β-phase ZrF₄(100) with a single added ZrF₄ unit, reaction Zr* + 4 F* + 2 H2(g) → ZrH2F2(g) + 2 HF(g) at the added Zr atom (originally bonded to 6 F), 1.54 nm^2 surface supercell / r2SCAN+rVV10 (remark: this method missed its lab check on which materials etch) / overall reaction energy per atom removed: 6.67 eV
crystalline SnF₄ (I4/mmm), etch reaction SnF4(s) + 4 HBr(g) → SnBr4(g) + 4 HF(g) / r2SCAN+rVV10 / overall reaction energy per atom removed: -0.03 eV
crystalline BaF₂ (Fm-3m), etch reaction BaF2(s) + 2 HNMe2(g) → Ba(NMe2)2(g) + 2 HF(g) / rev-vdW-DF2//r2SCAN+rVV10 (remark: only r2SCAN+rVV10 has a lab check's verdict) / overall reaction energy per atom removed: 6.99 eV
fluorinated α-Al2O3(0001), with 15.3 F per nm², reaction Al* + 3 F* + 3 CH3COOH(g) → Al vacancy + Al(CH3COO)3(g) + 3 HF(g) at a top Al atom (originally bonded to 3 O and 3 F), 1.37 nm² cell / rev-vdW-DF2//r2SCAN+rVV10 (remark: r2SCAN+rVV10 missed its lab check on which materials etch) / overall reaction energy per atom removed: 3.78 eV
crystalline PdCl₂ (Pnnm), etch reaction PdCl2(s) + H2O(g) → PdCl(OH)(g) + HCl(g) / r2SCAN+rVV10 (remark: another spin state is close in energy) / overall reaction energy per atom removed: 3.79 eV
amorphous ZrF₄, reaction Zr* + 4 F* + 3 SiI4(g) → Zr vacancy + ZrFI3(g) + 3 SiFI3(g) at a top Zr atom (originally bonded to 6 F), 1.39 nm^2 surface supercell / ωB97M-V//r2SCAN+rVV10 (remark: r2SCAN+rVV10 missed its lab check on which materials etch; one site of one small amorphous model) / overall reaction energy per atom removed: 2.31 eV
(011̄2) GaF₃ at the fivefold site, reaction Ga* + 3 F* + 3 CF3COOH(g) → Ga vacancy + Ga(CF3COO)3(g) + 3 HF(g) at a top Ga atom (originally bonded to 5 F), 2.01 nm^2 surface supercell / RPBE//r2SCAN+rVV10 (remark: r2SCAN+rVV10 missed its lab check on which materials etch) / overall reaction energy per atom removed: 2.34 eV